At the HSE level, tetragonal In₂AlNAs₂(100) (space group No. 119) (thickness t = 7.9 Å) shows a calculated VBM–CBM gap of 0.55 eV.

According to HSE, tetragonal Ni₂C (space group No. 140) (remark: doubtful) has an atomic volume of 8.9 Å3/atom.